According to GGA-PBEsol, a nanosheet of PbIBr has an ionization energy of 6.34 eV.

According to GGA-PBEsol, a (112̄0) slab of trigonal YScAlN₃ (P3m1, no. 156) (slab thickness = 6.3 Å) has an ionization energy of 3.37 eV.

Experimentally, SiO2 (amorphous) has an ionisation energy of 9.4 eV. At the DFT-LDA level, a (0 0 1) slab of alpha-cristobalite SiO₂ (slab thickness = 7.1 Å) shows an ionization energy of 8.36 eV.

According to GGA-PBEsol, a film, in (101̄0) orientation, of BN (thickness ≈ 9 Å, In substituted for the outermost B) has an ionization energy of 4.43 eV.

According to DFT-LDA, a (0 1 0) slab of orthorhombic ordered Cd₀.₅Zn₀.₅O (Pmc2₁, no. 26) (slab thickness = 12.1 Å) has an ionization energy of 6.01 eV.

According to DFT-LDA, a sheet of GeBi2Te4 (R-3m) (2 layers) has an ionization energy of 4.91 eV.

At the SCAN level, a (1 0 0) slab of orthorhombic LiBiSeTe (Pmn2₁, no. 31) (slab thickness = 4.5 Å) shows an ionization energy of 5.04 eV.

At the HSE06@PBE level, a (1 0 0) slab of tetragonal YZnAsO (P4/nmm, no. 129) (slab thickness = 5.9 Å) shows an ionization energy of 3.94 eV.